{"formula": "Cl at the Σ19 (116)[1-10] symmetric tilt grain boundary in bcc Mo", "case": "most stable interstitial site, one solute atom per 0.61 nm²", "xc": "DFT (r2SCAN)", "remark": "this method missed its lab check", "E_seg vs. substitutional solute in bulk Mo (E_seg < 0: segregation favored) [eV]": -3.20}